Calculated properties

With HSE06, we obtain for BeWO4 [P6_3mc] a calculated minimum direct energy gap of 6.41 eV, a calculated fundamental gap including spin–orbit effects of 6.38 eV, a mass density of 3.60 g/cm³ and a decomposition energy (negative if stable) of -7 meV atom⁻¹.
Calculations on K2SbOF5 [P3_1] with r2SCAN+rVV10 yield a hole self-trapping energy of 1.36 eV and a self-trapped hole level depth of 2.97 eV.
Calculations on a (100) slab of LaCoGe3 [I4mm] with r²SCAN (remark: on (100), next to Co) yield a H2 dissociation barrier relative to the adsorbed molecule at the r2SCAN level of 0.03 eV and a r²SCAN transition state energy for dissociative chemisorption of H2 of -0.63 eV.
Calculations on Cu3VO4 [I-42m] with HSE06+D3 yield a ΔEf of -1.18 eV per atom.
With HSE06, we obtain for Cu4CdZnGe2O8 [Pbcm] a calculated band gap of 1.81 eV.
With r²SCAN, we obtain for Ti3Al5 [Pmmm] a calculated band gap of 0.00 eV.
With r²SCAN, we obtain for Co3SeS5 [P21] an average volume per atom of 14.7 Å³/atom.
Calculations on Hf2O3S [P4/nmm] (ion: O, by: vacancy, directions: 1) with r2SCAN+rVV10 (on a learned potential's structures, which DFT didn't relax again where its forces were small, with any size correction from that potential's own relaxations) (remark: here with no correction for the supercell's size) yield an Em(V_O) along the lowest-barrier path of 0.37 eV.
Calculations on Ge6Si3P4S12 [P-43m] with r²SCAN yield a calculated band gap of 3.06 eV.
With r2SCAN+rVV10, we obtain for GaAlSe3 [P-3m1] a magnetic moment of 0.00 μB per atom.
Calculations on CeThO4 [Fd-3m] with r²SCAN yield a bulk modulus B0 of 194 GPa.
Calculations on a (110) slab of Li6MgTe4 [Cmcm] (against: InP) with HSE06, as a correction to r2SCAN+rVV10 (remark: from the mean of two faces 0.5 eV apart) yield an ionisation energy calculated with HSE06 of 5.26 eV and an EA (HSE06) of 2.02 eV.
Calculations on NaCdAlAs2 [Cmc21] with r2SCAN+rVV10 yield a ΔEf of -0.45 eV per atom.
With HSE06, we obtain for Rb2Ge2Se5 [I-42m] a calculated band gap of 2.48 eV.
Calculations on HfZr3O8 [P-42m] with HSE06 yield a calculated minimum direct energy gap of 5.91 eV and a calculated fundamental gap including spin–orbit effects of 5.82 eV.
Calculations on Al12O17 [R3m] with r²SCAN yield a calculated minimum direct energy gap of 3.43 eV.
With G0W0 with spin-orbit coupling, we obtain for BeAlPTe [R3m] a calculated band gap of 2.54 eV.
Calculations on NaMoSeS [P-1] with r²SCAN yield a magnetic moment of 0.00 μB per atom.
Calculations on a (011) slab of MgSb2 [Immm] with r2SCAN+rVV10 yield a surface formation energy of 0.44 J/m².
With r²SCAN, we obtain for a (10-12) slab of BaGa12O19 [P6_3mc] (remark: may be polar) a surface formation energy of 1.84 J/m².
Calculations on Fe5Ni4 [I4/mmm] with r²SCAN yield a calculated band gap of 0.00 eV.
With r2SCAN+rVV10, we obtain for Hg4BeSe5 [I-4] a ΔEf of -0.36 eV per atom.
Calculations on a (20-3) slab of ZrP2 [C2/m] with r²SCAN yield a surface formation energy of 1.00 J/m².
Calculations on MgAs2O6 [Pbcn] with HSE06 yield a ΔEf of -1.64 eV per atom.